First-principles data

## triclinic Mo8CuAg intermetallic (P-1, No. 2)
EAM (force field) results
shear sound speed (polycrystalline): 3.168 km/s
ΘD (elastic): 419.1 K

## tetragonal ordered Hf2Ni2Al0.5Ga0.5Sb (I-4, No. 82)
SevenNet-l3i5 (machine-learned potential) results
shear sound speed (polycrystalline): 2.083 km/s
ΘD (elastic): 264.7 K

## orthorhombic ordered CsIn0.5Ga0.5H2 (Amm2, No. 38)
PBEsol results
shear sound speed (polycrystalline): 1.366 km/s
ΘD (elastic): 158.8 K

## orthorhombic Au3SnBiSb (gold tin bismuth antimonide) (Cmcm, No. 63)
PBEsol results
shear sound speed (polycrystalline): 1.251 km/s
ΘD (elastic): 147.2 K